When a neutral N vacancy in AlBNP (P3m1) (under -1% of biaxial strain in the (0001) plane (on the ordered crystal's own axes), 36-atom cell) is calculated with PBEsol (remark: doubtful), the net spin magnetic moment per cell is 0.104 Bohr magnetons and the maximum local spin moment is 0.012 Bohr magnetons.
When Ga substituting for Ge (site 1 of 3) in Ge3Si3N8 (Cc) (1 in 6) is calculated with PBEsol+D3(BJ) (remark: doubtful), the net spin magnetic moment per cell is 0.469 Bohr magnetons and the maximum local spin moment is 0.045 Bohr magnetons.
We ran PBEsol on Bi substituting for Te in zinc-blende CdTe (F-43m) (1 in 16) (remark: doubtful) and found that its net spin magnetic moment per cell is 0.164 Bohr magnetons and its maximum local spin moment is 0.026 Bohr magnetons.
We ran RPBE on a neutral vacancy on the oxygen sublattice (5-fold site) in MnLiKO₂ (C2/m) (simulation box of 30 atoms) (remark: doubtful) and found that its net spin magnetic moment per cell is 30 Bohr magnetons.
When magnesium substituting for yttrium (site 2 of 2) in cubic Y₂O₃ (1 in every 16 substituted) is calculated with PBE, the net spin magnetic moment per cell is 1 Bohr magnetons and the maximum local spin moment is 0.069 Bohr magnetons.
We ran rev-vdW-DF2 on a neutral vacancy on the hydrogen sublattice in hexagonal CdH₂O₂ (simulation box of 30 atoms) and found that its net spin magnetic moment per cell is 0.999 Bohr magnetons and its maximum local spin moment is 0.346 Bohr magnetons.
When Nb substituting for Sn in SnZrS2Se2 (P3m1) (1 in 4) is calculated with rev-vdW-DF2 (remark: doubtful: the moment doesn't fit the electron count, so bands are partly filled on this k-mesh), the net spin magnetic moment per cell is 0.557 Bohr magnetons and the maximum local spin moment is 0.237 Bohr magnetons.
When a neutral vacancy on the sodium sublattice (site 4 of 4) in Mg₄Na₄Sb₃P (Cm) (simulation box of 48 atoms) is calculated with r2SCAN (remark: doubtful), the net spin magnetic moment per cell is 0.494 Bohr magnetons and the maximum local spin moment is 0.023 Bohr magnetons.
We ran HSE06 on vanadium substituting for tungsten (site 1 of 2) in WSnO₅ (Pm) (1 in every 4 substituted) (remark: doubtful) and found that its net spin magnetic moment per cell is 0.002 Bohr magnetons and its maximum local spin moment is 0.132 Bohr magnetons.
When Sb substituting for Zn in wurtzite ZnSe (P63mc) (1 in 18) is calculated with r2SCAN, the net spin magnetic moment per cell is 0.926 Bohr magnetons and the maximum local spin moment is 0.229 Bohr magnetons.
We ran PBE+D3(BJ) on a neutral vacancy on the aluminum sublattice (4-fold site) in a sheet of H₂Al₂SO₃ (simulation box of 32 atoms) and found that its net spin magnetic moment per cell is 1 Bohr magnetons and its maximum local spin moment is 0.210 Bohr magnetons.
We ran PBEsol on silver substituting for zinc in AlZnScO₄ (R3m) (1 in every 4 substituted) and found that its net spin magnetic moment per cell is 0.999 Bohr magnetons and its maximum local spin moment is 0.372 Bohr magnetons.
When nitrogen substituting for oxygen (next to 2 Al and 1 Si) in Al₂Ga₂SiO₈ (Cm) (6.25% N doping) is calculated with PBEsol, the net spin magnetic moment per cell is 1 Bohr magnetons and the maximum local spin moment is 0.525 Bohr magnetons.
We ran r2SCAN+rVV10 on a neutral Ge vacancy in diamond-cubic Ge (Fd-3m) (32-atom cell) (remark: doubtful: the moment doesn't fit the electron count, so bands are partly filled on this k-mesh) and found that its net spin magnetic moment per cell is 0.667 Bohr magnetons and its maximum local spin moment is 0.041 Bohr magnetons.
When silicon substituting for aluminum (site 3 of 3) in Al₃GaO₆ (R3) (16.7% Si doping) is calculated with r2SCAN (remark: doubtful), the net spin magnetic moment per cell is 0.951 Bohr magnetons and the maximum local spin moment is 0.414 Bohr magnetons.
When N substituting for O in SrBi2O6 (P-31m) (1 in 18) is calculated with PBEsol, the net spin magnetic moment per cell is 0.999 Bohr magnetons.